At the r2SCAN ΔSCF level, a hydroxyl's O at interstitial H (charge -1; with two electrons trapped on metals) in a-In-Ga-O (cation ratio In:Ga = 1:1) (remark: a learned potential made the glass; without the cell's charged background, about 0.2 eV higher per unit of positive charge; some sites may ionize in a larger cell; some sites aren't minima in HSE06; most sites include a lasting rearrangement of the glass; most sites are probably less stable than at charge +1) shows an average O 1s binding energy of the 3 sites bonded to 1 In and 2 Ga minus the average for O in the defect-free film of 1.17 eV. According to r2SCAN ΔSCF, an O atom (neighbours Zn at 1.91 Å (which has 4 O), Zn at 1.93 Å (4 O), Zn at 2.00 Å (4 O), In at 2.11 Å (6 O)) in amorphous In-Zn oxide (In:Zn = 1:3) (defect-free, quenched sample 3) (remark: not checked against measurements; a learned potential made the glass) has an O 1s chemical shift in binding energy, referenced to the average of all O sites in the defect-free film of 0.07 eV.